Computed values

CCSD(T)//ωB97X-D3(BJ) gives dissociative electron capture by gaseous RuCl3 to give RuCl2⁻ and atomic chlorine (remark: not checked against measurements) a thermodynamic threshold energy at 0 K of -0.32 eV.
ωB97M-V//ωB97X-D3(BJ) predicts that the gas-phase dissociation Ga(CH2SiMe3)Cl2⁺ → Ga(CH2SiMe3)Cl⁺ + Cl (remark: not checked against measurements) has an energy of dissociation at 0 K of 1.50 eV.
PBEsol (partly with r²SCAN force constants) + T-matrix and Boltzmann transport predicts that a Bi$_{\mathrm{Ga}}$ center in GaN (uncharged defects at 1E20/cm3, mean over crystal directions) (remark: the same calculation in r2SCAN missed its lab check) has a suppression of the phonon thermal conductivity at 300 K of 66 % and a thermal resistivity increment ΔW (300 K) of 8.5 m K/kW.
PBEsol on HSE06 geometries gives the (C$_{\mathrm{Si}}$ + S$_{\mathrm{Si}}$) complex in Si (charge +1, spin 1/2, about C3v symmetry, nucleus: Si with 4 Si at 2.35 to 2.36 Å, 4.01 Å from the atom with the most spin, mean of 3 alike) (remark: sensitive to the k-mesh) a net unpaired spin inside the atomic Voronoi polyhedron of 0.005 electrons.
r²SCAN+rVV10 gives ZnEt2 adsorbed on amorphous SiO2 with 2.1 OSiMe3 and 2.1 OH per nm² (0.69 intact molecules per nm²) (remark: one small patch, and a learned potential made the glass; the surface is metastable, as it has a lower form) a shortest adsorbate–surface Zn–O distance of 2.44 angstrom and a largest Zn-C bond length change, adsorbed minus free molecule of 0.019 angstrom.
PBEsol on HSE06 geometries gives the (C$_{\mathrm{O}}$ + Va$_{\mathrm{O}}$) complex in monoclinic ZrHfO$_4$ (Pc) (polar orthorhombic phase, Hf and Zr in alternate (001) planes, charge +3, spin 1/2, on the O site with 1 Hf and 2 Zr at a mean 2.11 Å and the O site with 2 Hf and 1 Zr at a mean 2.11 Å, about C1 symmetry, nucleus: C with 1 O at 1.40 Å, 2 Hf at 2.19 to 2.42 Å and 1 Zr at 2.27 Å, part of the defect and with the most spin) an isotropic ¹³C hyperfine coupling constant of 48.7 MHz, a dipolar ¹³C hyperfine coupling constant T (A∥ = a$_{iso}$ + 2T) of 57.4 MHz and a net unpaired spin inside the atomic Voronoi polyhedron of 0.606 electrons.
PBEsol predicts that N-site Al in the TiN(111)/o-phase Hf$_{0.5}$Zr$_{0.5}$O$_2$/TiN(111) capacitor enriched in O by 5.6 atoms/nm² (interface 1, first electrode layer from the oxide, 6 titanium neighbours, N = 6.3×10¹³ cm⁻²) (remark: one site in one model; the defect moves or rebonds away from this site; not checked against measurements) has a formation energy at the electrode's Fermi level (against fcc Al and N2 molecules) of 6.58 eV.
r2SCAN predicts that wurtzite AlN with Ca on 8.33% of the cation sites and Ti on 8.33% of the cation sites ((0001) film at +2% biaxial strain, one quasi-random Al40Ca4Ti4N48 cell) (remark: not checked against measurements) has a static k value perpendicular to the c-axis at fixed strain of 9.44 and a clamped static relative permittivity along the c axis of 11.92.
rev-vdW-DF2 gives Si(CH3)(OC(CH3)(CHC(CH3)(O))) adsorbed on Ir(111) a shortest Si-Ir distance (adsorbate Si, surface Ir) of 2.35 angstrom, a shortest C-Ir distance (adsorbate C, surface Ir) of 2.12 angstrom, a shortest O-Ir distance (adsorbate O, surface Ir) of 2.11 angstrom, a length of the C–Si bond in the adsorbed state of 1.87 angstrom, a length of the Si–O bond in the adsorbed state of 1.69 angstrom and a d$_{max}$(O-C) within the adsorbate of 1.43 angstrom.
optB88-vdW//rev-vdW-DF2 gives the reaction cyclo[CH2CH2CH2CH2CHCH]* → cyclo[CH2CH2CH2CHCHCH]* + H* on Al-terminated γ-TiAl(110) (remark: not checked against measurements) a Δ$_r$E for separately adsorbed species of -0.14 eV.
ωB97M-V//ωB97X-D3(BJ) gives the gas-phase dissociation WO2(OMe)2⁺ → WO2(OMe)⁺ + OCH3 (remark: not checked against measurements) an energy of dissociation at 0 K of 3.34 eV.
scalar-relativistic r²SCAN gives the O + Cd system (two neutral atoms in free space) (in the lowest electronic state located) a HOMO energy at 0.5 Å of -6.60 eV, a HOMO energy at 0.6 Å of -6.50 eV, a HOMO energy at 0.7 Å of -6.36 eV, a HOMO energy at 0.8 Å of -6.30 eV, a HOMO energy at 0.9 Å of -6.41 eV and a HOMO energy at 1 Å of -6.53 eV.
rev-vdW-DF2 predicts that C$_6$H$_6$ overlayer on Mo(321) (supercell area of 1.11 nm²) has a work function at an adsorbate density of 3.6 nm⁻² of 3.36 eV and a Δq$_{Bader}$ per adsorbate (mean, negative for electron gain) at 3.6 nm⁻² of -1.07 e.
HISS + transition-state theory with r²SCAN prefactors gives interstitial H in amorphous In-Ga-Zn oxide (In:Ga:Zn = 1:3:6) (mean over sites) (remark: a learned potential made the glass; not checked against measurements; in r2SCAN it would probably ionise first at some sites) a log10 k$_{hop}$(100 °C) in s⁻¹, minimum-E$_a$ H migration between metal cations, defect charge -1 of 1.9, a log10 k$_{hop}$(250 °C) in s⁻¹, minimum-E$_a$ H migration between metal cations, defect charge -1 of 5.1 and a log10 k$_{hop}$(400 °C) in s⁻¹, minimum-E$_a$ H migration between metal cations, defect charge -1 of 6.8.
transition-state theory on HSE06-D3(BJ)//r²SCAN+rVV10 gives the reaction SiCl2* → SiCl* + Cl* (decomposition of an adsorbed fragment; the group's Cl moves to a surface Ge atom that is bonded to its site) bridging neighbouring atoms of two dimers in one row (Ge and Ge) on otherwise bare Si(001)-2×1 with a single-atomic-layer Ge termination (2.36 nm² supercell) (remark: r2SCAN+rVV10 missed its lab check on barriers; the reference surface relaxed to a lower form) a log₁₀ of the first-order rate constant for barrier crossing at 400 °C, in s⁻¹ of 7.3, a log₁₀ of the first-order rate constant for barrier crossing at 600 °C, in s⁻¹ of 8.6, a log₁₀ of the first-order rate constant for barrier crossing at 800 °C, in s⁻¹ of 9.3 and a log₁₀ of the first-order rate constant for barrier crossing at 1000 °C, in s⁻¹ of 9.9.
r2SCAN gives an O atom (bonded to 1 In, 1 Ga and 2 Zn; to 1 In, 1 Ga and 1 Zn without the defect; 3.05 Å from the defect) at an O vacancy (charge +2; the missing O was bonded to 2 In and 1 Ga; nearest metals Ga at 2.0 Å, In at 2.4 Å, Zn at 2.8 Å, Ga at 2.8 Å and In at 2.8 Å) in a-InGaZnO$_4$ (low density, 4.75 g/cc) (remark: such values missed their lab check; a learned potential made the glass; includes a lasting rearrangement of the glass) a ¹⁷O quadrupole coupling constant (C_Q) of -2.47 MHz and a quadrupolar asymmetry of 0.60.
r²SCAN with HSE06 band edges predicts that a H$_{\mathrm{i}}$ center in beta-Si$_3$N$_4$ (P6$_3$/m) (remark: a lower state may be missing; the host's gap may be too narrow) has a (+1/-1) transition level above the valence band of 3.36 eV and a (+1/-1) transition level below the conduction band of 2.41 eV.
rev-vdW-DF2 predicts that the reaction RuO3(OH)* + H* → RuO3* + H2O* on Ru(10-11) (remark: this method missed its lab check; a bond is so stretched that an adsorbate may be little more than its pieces; the saddle is only one stage's, and another may be higher; the barrier may be far too high, as the path may not begin at the reactant's lowest pose; the path may not begin at the reactant's pose; DFT didn't follow the whole path) has an E$_{act}$ vs. separately adsorbed reactants of 1.16 eV.
r²SCAN+rVV10 gives benzotriazole adsorbed on a free monolayer of MoS2 (0.72 intact molecules per nm²) a distortion energy of the surface on adsorption of 0.00 eV, a molecular deformation energy on adsorption of 0.00 eV, an interaction energy of the deformed adsorbate and surface of -0.63 eV and a change in nonlocal dispersion energy on adsorption of -0.44 eV.
PBEsol predicts that the open [11$\bar{2}$] step on the (111) surface of cubic Cu (Fm$\bar{3}$m) (mean for Cu atoms coordinated by 9 atoms within 3.03 Å, non-reconstructed (465) vicinal with single-height steps separating terraces of width 12.6 Å) has a displacement Δz from the ideal bulk site along the outward normal of the vicinal surface of -0.03 angstrom, a mean signed deviation of bond lengths from their bulk values of -0.5 % and a centre of gravity of the occupied d states referenced to the Fermi energy of -2.59 eV.
CCSD(T)//ωB97X-D3(BJ) predicts that the gas-phase dissociative electron attachment e⁻ + NbOF2 → NbF2⁻ + O (remark: not checked against measurements; some of this molecule's thresholds have a large triples correction) has a thermodynamic threshold energy at 0 K of 6.22 eV.
r2SCAN predicts that an O atom (bonded to 2 In and 2 Zn at 1.91 to 2.20 Å) in amorphous indium gallium zinc oxide with an atomic ratio of In:Ga:Zn = 1:1:2 (sample 3, generated by quenching, no defect introduced) (remark: such values missed their lab check; a learned potential made the glass; the sign means little, as η is near 1) has a ¹⁷O quadrupole coupling constant (C_Q) of -1.82 MHz and a quadrupolar asymmetry of 0.94.
RPBE ΔSCF on r²SCAN+rVV10 geometries gives a surface Ti atom (bonded to 8 Si, and to O of the adsorbate; level with the adsorbate-free surface's top heavy atom) beside intact adsorbed H2O on clean C54-TiSi$_2$(001) slab (at a coverage of 0.64/nm²) (remark: its lab check passed, but had no case like this; the thin slab distorts; the surface is metastable, as it has a lower form) a Ti 2p3/2 CLS relative to the substrate component of 0.60 eV.
r²SCAN+rVV10 on rescaled rev-vdW-DF2 geometries predicts that substitutional Zr at the Al site 4.4 Å below the Al/Ir-terminated IrAl(110) surface (remark: the same calculation in rev-vdW-DF2 missed its lab check on pure metals) has an E$_f$(Zr_Al) with respect to solid Zr and Al of 0.86 eV.
r²SCAN+rVV10 predicts that the reaction [C2H3O2]* + HfCl4 → Cl* + [C2H3O2]HfCl3* at a full inhibitor layer of acetic acid (bound by AcOH + OH* → C2H3O2* + H2O; 4.1 per nm²), less one molecule per cell, on OH-terminated amorphous TiO$_2$ (4.1 OH nm⁻²) (surface cell area 1.46 nm²) (remark: one patch of a glass that a learned potential made) has a Bader charge of the reacting Ti atom at the transition state of 2.26 e, a Bader charge of the reacting O atom at the transition state of -1.28 e, a Bader charge of the reacting Hf atom at the transition state of 2.56 e and a Bader charge of the reacting Cl atom at the transition state of -0.62 e.
LAK on r²SCAN geometries predicts that an O atom (bonded to 2 In and 1 Ga; 3.77 Å from the defect) at an O vacancy (charge 0; the missing O was bonded to 1 In and 2 Ga; nearest metals Ga at 1.6 Å, In at 2.2 Å, Ga at 3.1 Å, Ga at 3.7 Å and In at 3.8 Å) in amorphous indium-gallium oxide (1:1 In:Ga) (remark: such values missed their lab check; a learned potential made the glass) has a ¹⁷O quadrupole coupling constant (C_Q) of 4.39 MHz.
r²SCAN+rVV10 gives the reaction Si-Si + HF → Si-F + H-Si of one molecule with one Si-Si bond in amorphous SiOₓ with x = 1.75 (modelled as Si40O70) (at one 2.38 Å bond picked as typical, with the attacked Si bonded to 3 O and 1 Si, and the leaving Si to 3 O and 1 Si at angles of 109°, 110° and 117° to the bond) (remark: this method missed its lab check on reaction energies; the glass is a bond-switching model) a reaction energy ΔE referenced to the isolated molecule and the bare glass, negative if favorable of -1.16 eV.
r²SCAN+rVV10 gives one Ir atom on free-standing monolayer h-BN with a six-atom hole (one ring) whose 6 rim atoms each carry one H (as adsorbed, periodic sheet model with 72 atoms) an E$_{HOMO}$ − E$_{vac}$ (atom side) of -4.84 eV and an E$_{LUMO}$ − E$_{vac}$ (atom side) of -3.82 eV.
ωB97M-V//ωB97X-D3(BJ) predicts that gaseous Sb(NMe2)2⁺ (cation of: bis(dimethylamido)antimony) has a multiplicity of the electronic ground state of 1.
LDA on r²SCAN+rVV10 geometries predicts that a free-standing (010) film of 2 cation layers cut from polar orthorhombic (Pca21) ZrO2 (polar axis c, with 2 × (O replaced by 2 F) on each face per 27 Å² cell) (remark: not checked against measurements) has a ΔE$_{bulk}$ of the parent phase relative to the m-phase (P21/c) of 40.1 meV per cation.
scalar-relativistic r²SCAN gives the Br + Ir system (two neutral atoms in free space) (head-on approach along the lowest potential curve found, at the stated c.m. energy) (remark: not checked against measurements; lacks spin-orbit coupling, which matters here) a r$_{min}$ at 1 eV of 1.790 angstrom, a r$_{min}$ at 3 eV of 1.724 angstrom, a r$_{min}$ at 10 eV of 1.589 angstrom, a r$_{min}$ at 30 eV of 1.403 angstrom and a r$_{min}$ at 100 eV of 1.160 angstrom.
optB88-vdW//rev-vdW-DF2 predicts that the reaction AlH3(N(CH3)3)* → AlH2(N(CH3)3)* + H* on Al-terminated RuAl(100) precovered with 14.9 Al per nm² (1.07 nm² cell) (remark: the same calculation in rev-vdW-DF2 missed its lab check on clean surfaces' barriers; a bond is so stretched that an adsorbate may be little more than its pieces; an adsorbed state may be short-lived; the layer is metastable) has a forward barrier E$_a$,fwd, referenced to the adsorbed reactant of 0.19 eV.